{"formula": "Re2Ba3O7", "sg": "I4/mmm", "xc": "r2SCAN+rVV10", "formation energy [eV/atom]": -2.49}
{"formula": "bronze-phase TiO2", "observed": "band gap = 3.0 eV (TiO2 (B), n-type)", "xc": "r2SCANh", "theoretical band gap [eV]": 4.12}
{"formula": "Cu3Mn5O12", "sg": "Immm", "xc": "r²SCAN", "density [g/cm³]": 5.94, "energy above competing phases [meV/atom]": 86, "cohesive energy [eV/atom]": 4.68, "states at Fermi level [per eV per atom]": 0.19}
{"formula": "WTeO6", "sg": "R-3", "xc": "r2SCAN+D4", "formation energy [eV/atom]": -1.64}
{"formula": "NbCrBa2O6", "sg": "Fm-3m", "xc": "r²SCAN", "magnetisation [T]": 0.00}
{"formula": "VLaO3", "sg": "R-3c", "xc": "PBEsol", "magnetic moment [μB/atom]": 0.00}
{"formula": "LuPb2SbO6", "sg": "R-3", "xc": "r²SCAN", "density [g/cm³]": 9.54, "cohesive energy [eV/atom]": 5.01}
{"formula": "Os5W2Ti5Si6", "sg": "P1", "xc": "PBE", "volume [Å³/atom]": 14.5}
{"formula": "Nb3AlO6", "sg": "P63/mcm", "xc": "r²SCAN", "theoretical band gap [eV]": 0.98}
{"formula": "Cd2Ba5Sb4O2", "sg": "C2/m", "xc": "PBE", "formation energy [eV/atom]": -1.34}
{"formula": "Bi2Ba3O6", "sg": "R-3", "xc": "PBE", "density [g/cm³]": 6.46, "energy above competing phases [meV/atom]": 24, "cohesive energy [eV/atom]": 4.67}
{"formula": "K3BaIrO5", "sg": "P1", "xc": "r²SCAN", "density [g/cm³]": 5.02, "cohesive energy [eV/atom]": 4.16}